Computed values

Calculations on the (110) YSc4 surface [No. 87] (15.5 Å thick) with HSE06 yield a density of states within about 0.2 eV of the Fermi level of 1.340 states/eV per atom. Calculations on a (100)-oriented film of CaScSe2 (~8 Å thick ({110} of the parent cubic lattice), outermost Ca replaced by Ba) with TASK yield a density of states within about 0.2 eV of the Fermi level of 0.338 states/eV per atom. Calculations on SrPd2InSn [No. 129] with PBEsol yield a density of states within about 0.2 eV of the Fermi level of 0.565 states/eV per atom. Calculations on LaCo2Ga5 [No. 71] with HSE06 yield a density of states within about 0.2 eV of the Fermi level of 0.394 states/eV per atom. Calculations on LaTaGe [No. 129] with HSE06 yield a density of states within about 0.2 eV of the Fermi level of 0.582 states/eV per atom. Calculations on ScFeSi [No. 139] with PBEsol yield a density of states within about 0.2 eV of the Fermi level of 0.562 states/eV per atom, a shear modulus (Hill average) of 71.96 GPa, a Young's modulus (Hill average) of 180.0 GPa, an elastic constant C11 of 244.1 GPa, an elastic constant C12 of 49.04 GPa and an elastic constant C13 of 75.94 GPa. With r2SCAN, we obtain for the (110) MnFe2Ni3 surface [No. 12] (9.3 Å thick) a density of states within about 0.2 eV of the Fermi level of 0.749 states/eV per atom, a spin polarisation near the Fermi level of -56.41 % and a largest spin moment on one atom of 4.027 μB. Calculations on a (110)-oriented film of MgSc3In2 (thickness ~8 Å, Ga replacing the outermost In atoms) with vdW-DF3-opt2 yield a density of states within about 0.2 eV of the Fermi level of 1.328 states/eV per atom. With PBEsol, we obtain for the (11-20) Zr4AlC2Sb surface [No. 187] (8.3 Å thick) a density of states within about 0.2 eV of the Fermi level of 0.538 states/eV per atom. Calculations on the (010) La2YRhPd2Sn3 surface [No. 38] (19.6 Å thick) with HISS yield a density of states within about 0.2 eV of the Fermi level of 0.316 states/eV per atom. Calculations on the (010) HfPd6Zn5 surface [No. 65] (12.0 Å thick) with HSE06 (remark: doubtful) yield a density of states within about 0.2 eV of the Fermi level of 0.415 states/eV per atom. Calculations on a (001)-oriented film of CoNi (~8 Å slab cut parallel to the {10-11} planes of the hexagonal parent structure) with vdW-DF yield a density of states within about 0.2 eV of the Fermi level of 1.203 states/eV per atom, a spin polarisation near the Fermi level of -74.66 % and a largest spin moment on one atom of 1.720 μB. Calculations on the (100) HfNb4N5 surface [No. 87] (10.5 Å thick) with EV93 yield a density of states within about 0.2 eV of the Fermi level of 0.384 states/eV per atom. Calculations on the (11-20) surface of V2CS [R-3m] (7.6 Å film) with r2SCAN yield a density of states within about 0.2 eV of the Fermi level of 0.845 states/eV per atom. Calculations on the (100) CSi7 surface [No. 12] (3.7 Å thick) with r2SCAN yield a density of states within about 0.2 eV of the Fermi level of 0.400 states/eV per atom. With PBEsol, we obtain for the (100) Fe3Ni surface [No. 71] (8.6 Å thick) a density of states within about 0.2 eV of the Fermi level of 1.043 states/eV per atom, a spin polarisation near the Fermi level of -65.23 % and a largest spin moment on one atom of 2.883 μB.